DFT results

Q: What does r2SCAN on HSE06 geometries give for substitutional Ca on the Ga site adjacent to substitutional Mn on the Ga site in wurtzite GaN (charge 0, spin 3/2, about Cs symmetry, nucleus: Ca with 4 N at 2.21 to 2.29 Å, part of the defect, 3.17 Å from the atom with the most spin) (remark: the isotropic part lacks core polarization)?
A: The ⁴³Ca Fermi contact coupling is -0.69 MHz and the anisotropic ⁴³Ca hyperfine constant b (A∥ = a + 2b) is 0.06 MHz.

Task: estimate the DD-PBE0 on HSE06 geometries result for substitutional C on the Al site adjacent to substitutional Ca on the Al site in α-Al₂O₃ in R3̄c (charge -1, spin 1/2, about C1 symmetry, nucleus: Ca with 6 O at 2.06 to 2.37 Å, part of the defect, 3.18 Å from the atom with the most spin) (remark: the isotropic part lacks core polarization).
Answer: ⁴³Ca Fermi contact coupling -1.57 MHz and anisotropic ⁴³Ca hyperfine constant b (A∥ = a + 2b) -0.36 MHz